{"compound": "missing O atom with 2 H atoms added, near the boundary of amorphous HfO2 on amorphous In3GaZn2O8", "system": "at a depth of 0.5 Å in amorphous In3GaZn2O8 from interface 1", "method": "DFT-r2SCAN", "remark": "one site in one model; a lower structure may be missing; the passivant doesn't stay bonded at the defect; a nearby site is lower; a lower state of another sort isn't counted; includes a wider rearrangement of the stack; not checked against measurements", "binding energy of 2 H atoms relative to separate interstitials 6.3 Å into amorphous In3GaZn2O8 (positive if bound), Fermi level at the amorphous In3GaZn2O8 valence-band edge [eV]": -1.30}